With r2SCAN+rVV10, we obtain for CrTi<sub>3</sub>Se<sub>6</sub>S<sub>2</sub> (#164) a compression modulus of 42 GPa.
Calculations on Mn4Pd (I4/m) with DFT (r2SCAN) yield a compression modulus of 97 GPa.
Calculations on iron(III) antimonate (FeSbO<sub>4</sub>) (#113) with r2SCAN+U yield a compression modulus of 207 GPa.
Calculations on Sc<sub>7</sub>Zr<sub>2</sub>S<sub>11</sub> (#2) with r2SCAN+rVV10 yield a compression modulus of 89 GPa.
With DFT (r2SCAN), we obtain for U<sub>4</sub>Co<sub>4</sub>GaAl (#83) a compression modulus of 111 GPa.
With DFT (r2SCAN), we obtain for CrMoN<sub>2</sub> (#2) a compression modulus of 295 GPa.
With DFT (r2SCAN), we obtain for ZnCr<sub>2</sub>TiN<sub>2</sub> (#194) a compression modulus of 164 GPa.
With DFT (r2SCAN), we obtain for Sc<sub>2</sub>Rh<sub>3</sub>In (#164) a compression modulus of 160 GPa.